Simulation summary

[DFT (r2SCAN)] W2Ir3Zn (P4/mmm): volume = 14 Å³/atom
[r2SCAN+rVV10] CsTl2HgBr6 (Cm): electrons per atom (filled shells, Cs 5p) = 6.0, band centre from the Fermi level (filled shells, Cs 5p) = -7.80 eV, electrons per atom (filled shells, Tl 6s) = 1.8, band centre from the Fermi level (filled shells, Tl 6s) = -4.37 eV, electrons per atom (filled shells, Tl 6p) = 1.1, electrons per atom (filled shells, Hg 5d) = 10
[DFT (r2SCAN)] Rh₄Si₃Sb (Pm): states at Fermi level with spin-orbit coupling = 0.20 per eV per atom
[DFT (r2SCAN)] SrYSi₃ (Cmcm): nearest neighbours (Si–Si) = 2.31 Å, nearest neighbours (Y–Si) = 3.05 Å, nearest neighbours (Sr–Si) = 3.09 Å
[DFT (r2SCAN)] Pd₇AgGa₂ (I4/mmm): permittivity at 633 nm (ε1) = -4.9, permittivity at 633 nm (ε2) = 18
[DFT (r2SCAN)] Y2GaSi (Amm2): elastic constant (C44) = 55.7 GPa, elastic constant (C55) = 51.7 GPa, elastic constant (C66) = 88.5 GPa
[DFT (r2SCAN)] ScPdCuSi₂ (I4̄m2): interband ε2 (3 eV) = 11, interband ε2 (5 eV) = 9.7
[DFT (r2SCAN)] Ba₃Pd₃In₈ (Immm): permittivity at 633 nm (ε1) = -2.6, permittivity at 633 nm (ε2) = 20